bare Ir(111), surface Ir atom (bonded to H and 9 Ir; level with the adsorbate-free surface's top heavy atom; one of 4 alike) beside reacted H2 (split into 2 × H (on Ir)), coverage 0.98 per nm² by PBEsol ΔSCF on r2SCAN+rVV10 geometries (remark: other products may be lower) => core-level Ir 4f7/2 binding energy (from the Fermi level, calibrated to one measured line) 60.33 eV, core-level Ir 4f7/2 binding-energy shift (relative to the substrate's own line) -0.48 eV